DFT results

tetragonal BaTiO3 in P4mm, Li on Ti's site by r²SCAN (remark: the perfect host is probably unstable at 0 K; this charge state isn't settled) → d_min(Li–O), q = 0 1.86 angstrom, off-center displacement of Li (charge state 0) 0.57 angstrom